According to r2SCAN meta-GGA, Fe2 In3 Sr1 [Cmcm, No. 63] has an average QTAIM charge of Sr of 1.36 e, an average QTAIM charge of Fe of -0.06 e and an average QTAIM charge of In of -0.41 e.
According to r2SCAN+rVV10, C22H16N2 [P-1, No. 2] has an average QTAIM charge of H of 0.07 e.